DFT results

We ran HSE06 hybrid DFT on the (11-20) surface of Hg3S2Te [P3m1, No. 156] (6.6-Å-thick slab) and found that its calculated smallest direct gap is 1.549 eV. When bulk AlSb (F-43m) is measured, the smallest direct gap is 2.3 eV (300 K). When the (1 1 0) surface of AlSb (aluminum antimonide) (6.6-Å-thick slab) is calculated with HSE06@PBE, the calculated smallest direct gap is 1.069 eV.